| crystal | system | functional | remark | log10 of the rate constant of the forward reaction in s⁻¹ at 200 °C | log10 of the rate constant of the forward reaction in s⁻¹ at 300 °C | log10 of the rate constant of the forward reaction in s⁻¹ at 400 °C |
|---|---|---|---|---|---|---|
| the reaction O2* → 2 O* on Ru(10-15) precovered with 1.2 dmpd per nm² | 1.69 nm² cell, dmpd: 2,4-dimethylpentadienyl | harmonic transition-state theory on optB88-vdW//rev-vdW-DF2 | the same calculation in rev-vdW-DF2 missed its lab check on clean surfaces' barriers; an adsorbed state may be short-lived; it may split as it lands | 13.0 | 13.1 | 13.1 |